Computed values

LDA gives o-HfO₂ [Pca2₁] a calculated band gap E_g of 4.2 eV. In the lab, HfO2 (phase not stated) shows a band gap of 5.5 eV (approximate).

rev-vdW-DF2 gives h-BN (uniaxially strained by +1% along [11̄00]) a calculated band gap E_g of 3.4 eV. Experimentally, unstrained BN (hexagonal, P63/mmc) has a band gap of 6.4 eV (approximate).

LDA predicts that SnTaMoSe₆ [P3m1] (remark: doubtful: it includes the strain energy of another functional's geometry) has an E_f of -0.5 eV atom⁻¹.

PBEsol gives SbO [Pm3̄m] a calculated band gap E_g of 0.0 eV.

GFN1-xTB (tight binding) gives NbWS4 [P-6m2] a volume of 17 Å^3/atom.

PET-OMAD-S (machine-learned potential) predicts that marcasite FeTe2 [Pnnm] has a bulk modulus B_0 of 103 GPa.

SevenNet-0 (machine-learned potential) gives Mg₃GaN [Pm3̄m] a bulk modulus B_0 of 56 GPa.

PBE gives MgCdS₂ [R3m] (+3% equibiaxial strain in (101̄0), other strain components zero) a strain energy per atom of 16.37 meV atom⁻¹ and a mean in-plane stress σ_∥ (positive = tensile) of 3.255 GPa.

rSCAN gives Sr₂ZrSnO₆ [Pmm2] a calculated lowest direct bandgap of 3.730 eV.

PET-OMat-S (machine-learned potential) predicts that ReO3-type WO₃ (biaxial ε_∥ = +0.8%, (110) plane) has a strain energy per atom of 2.546 meV atom⁻¹ and a mean in-plane stress σ_∥ (positive = tensile) of 3.925 GPa.

r2SCAN predicts that rocksalt InN [Fm3̄m] has a bulk modulus B_0 of 186 GPa. In the lab, InN (Fm-3m) shows a bulk modulus of 170 GPa (rocksalt).

PBEsol gives In₃Al₃P₂As₄ [Cm] (+1.6% equibiaxial strain in (010), other strain components zero) a hole effective mass (harmonic mean over directions) of 0.132 m_e, a strain energy per atom of 6.028 meV atom⁻¹ and a mean in-plane stress σ_∥ (positive = tensile) of 2.408 GPa.